Calculated properties

According to r²SCAN, tetragonal BaCuSi2O6 (Chinese purple) [No. 139] has a density of 4.22 g/cc, a signed distance to the hull of all other phases (positive above) of 7 meV per atom and an E_coh of 5.92 eV/atom.